First-principles data

We ran ωB97M-V/SMD//B3LYP-D4 on the titanium silicate model compound SiF₃-OTi(OH)₃ undergoing Si–O cleavage by HF in aqueous medium (3 further explicit waters, etchant at 1 mol/L, associative path) (remark: this method missed its lab check; includes the metal's uptake of water; the metal may hold too few waters; forms with a further bridge, which can be much lower, were left out) and found that its free energy of the pre-reaction complex with respect to the isolated reactants at 25 °C is 3.6 kJ/mol, its relative Gibbs energy of TS1 (Si-F formation, 25 °C, separated reactants taken as zero) is 12.3 kJ/mol, its relative Gibbs energy of intermediate 1 (adduct, 25 °C, separated reactants = 0) is -24.8 kJ/mol, its G(TS2, 2 H transfers) − G(separated reactants) at 25 °C is 21.8 kJ/mol, its ΔG(IM2) relative to isolated reactants (adduct, T = 25 °C) is -4.3 kJ/mol and its relative Gibbs energy of the third transition state (Si-O bond formation, 25 °C, separated reactants = 0) is 2.3 kJ/mol. We ran r2SCAN-D4/SMD//B3LYP-D4 on HF-induced splitting of Si(OH)₃-N(CH₃)SiH₃ (SiCN model cluster) at its Si–N bond under aqueous conditions (3 further explicit waters, etchant at 1 mol/L, associative path) (remark: this method missed its lab check) and found that its free energy of the pre-reaction complex with respect to the isolated reactants at 25 °C is 13.9 kJ/mol, its relative Gibbs energy of TS1 (Si-F formation, 25 °C, separated reactants taken as zero) is 31.3 kJ/mol, its G(adduct intermediate) − G(separated reactants) at 25 °C is -18.4 kJ/mol, its G_rel(TS2) at 25 °C (Si–N bond rupture, isolated reactants = 0) is -10.7 kJ/mol and its free energy of the product complex with respect to the isolated reactants at 25 °C is -47.6 kJ/mol.